DFT results

Within DFT-r2SCAN, FrAgCu₂S₂ [C2/m] (C2/m site ordering, fraction of unlike pairs = 33%) is found to have an energy relative to the C2/m ordering with 67% unlike pairs of 8.553 meV/atom.